First-principles data

crystal, case, method, remark, "dissociation energy into the defect plus a free SH radical (positive if bound), charge +1 conserved [eV]"
single oxygen vacancy with an added SH unit near the amorphous Al2O3/amorphous InGaZnO4 heterointerface, 0.2 Å into the amorphous InGaZnO4 from interface 1, r2SCAN, one site in one model; the passivant doesn't stay bonded at the defect; not checked against measurements, 3.15